vdW-DF3-opt2 run on Mg4 S1 Se2 Te1 in R3m finished: volume = 21.1 Å³ per atom
PET-MAD, by classical dynamics at 300 K run on HfMoN in P4/nmm, temperature: 1600 finished: linear thermal expansion at 300 K in dynamics under a universal potential = 6.9 10⁻⁶/K
band alignment in G0W0 (on r²SCAN's bands) run on Be1 O2 Zn1(110) in I4̄2d finished: electron affinity by G0W0 at the most stable face = 2.74 eV
evGW0 from r²SCAN run on Ba4In2Te2Se5 in P4/mbm finished: least direct gap by evGW0 = 3.33 eV
r²SCAN+rVV10 run on CdSn2Te3 in P-3m1 finished: shear modulus = 21 GPa, Young's modulus = 56 GPa
r2SCAN run on Heusler Ni2ZrIn in Fm-3m, (331) surface, no spin finished: surface energy = 1.82 J/m²
r2SCAN run on MgGa2SnN4 in I-4 finished: bulk modulus = 164 GPa
r2SCAN run on C2 Nb3 in C2/m finished: density = 7.67 g/cm³, cohesive energy = 7.51 eV/atom, states at Fermi level = 0.514 per eV per atom
HSE06 run on Mg16 Nb31 O96 V1 in P1 finished: calculated band gap = 4.18 eV
r2SCAN run on ordered Cd₀.₇₅Zn₀.₂₅Se in P4̄3m finished: electronic permittivity by r2SCAN = 6.53
r2SCAN run on Ge1 Mo1 Zr1(001) in Pnma finished: work function = 4.15 eV
r²SCAN+U run on Be1 Cu32 Hg15 O64 in I4̄ finished: volume = 10.9 Å³ per atom
r2SCAN run on MgCu2-type SrPt₂, Hᵢ defect finished: binding energy of one added H atom = -0.28 eV, volume that one added H atom takes up = 4.9 Å³, change of the cell's net moment with one H atom added = 0.00 μB
r2SCAN run on Ca26 Ni1 O27 in Fm3̄m (remark: the magnetic order is undecided) finished: net magnetic moment = 0.04 μB per atom
r2SCAN run on LuAg4 in I4/m, interstitial H finished: change of the cell's net moment with one H atom added = 0.00 μB
r2SCAN run on Al3 La2 Pd4 in Cmce finished: resistivity at 300 K of a square wire 8 nm wide in r2SCAN = 154.5 μΩ cm